Computed values

1. rhombohedral BaZrO<sub>3</sub>(11-20) surface (#167), slab thickness = 5.9 Å: HISS ionization energy 6.26 eV
2. LaCO (C2/m), (010) surface, 4.0 Å film: HSE06+D3(BJ) ionization energy 5.79 eV